Simulation summary

According to HSE06 hybrid DFT, V_O-V_O in wurtzite ZnO has a total magnetic moment in charge state +2 of 0 Bohr magnetons and a total magnetic moment in charge state 0 of 0 Bohr magnetons.